r²SCAN gives orthorhombic HgAsP [I212121] a volume of 24.3 Å³/atom. vdW-DF-cx gives tetragonal Nb6GeSb [P-4m2] (periodic 2/2 multilayer) a density of states within about 0.4 eV of the Fermi level of 0.959 states/eV per atom.